{"formula": "AgAlCd2S4", "sg": "Ama2", "xc": "hybrid DFT (HSE06)", "directionally averaged hole effective mass (harmonic mean) [m₀]": 0.502}
{"formula": "ordered Ba0.75Sr0.25Mg", "sg": "P4/mmm", "case": "neutral vacancy on the Mg sublattice (14-fold site), 32-atom cell, chemical potentials of the pure elements", "xc": "MACE-MPA-0 (machine-learned potential)", "energy of formation [eV]": 0.5}
{"formula": "HfO4V", "sg": "Pmmm", "xc": "DFT (PBEsol)", "lowest optical-branch frequency at the BZ center (negative for an imaginary mode) [cm⁻¹]": -298.1}
{"formula": "VHf3NbC5", "sg": "Imm2", "case": "(010) surface, 6.7 Å film", "xc": "hybrid DFT (HSE06)", "remark": "doubtful: it includes the strain energy of another functional's geometry", "surface energy [J/m^2]": 1.6}
{"formula": "GeTe2", "sg": "I-42d", "xc": "hybrid DFT (HSE06)", "calculated band gap [eV]": 0.2, "measured": "GeTe2 (phase not stated): optical gap 0.81 eV (film, annealed at 120 °C, partly crystallised, Tauc plot)"}
{"formula": "ordered ZnSe0.25Te0.75", "sg": "P3m1", "case": "neutral Zn self-interstitial, 32-atom host supercell", "xc": "WC", "net spin magnetisation per cell [μ_B]": 0.026, "largest local spin magnetic moment μ_spin [μ_B]": 0.007}
{"formula": "In6AlGa3P4As6", "sg": "Pm", "xc": "DFT (PBEsol)", "energy of mixing ΔE_mix (reference states: In3Ga2P2As3 and In3Al2P2As3, both in space group R3m) [meV/atom]": -1.791}
{"formula": "Ge2LaPd(001) surface", "sg": "Cmcm", "case": "t_film = 8.8 Å", "xc": "PET-MAD-S 1.6 (machine-learned potential)", "surface energy [J/m^2]": 1.0}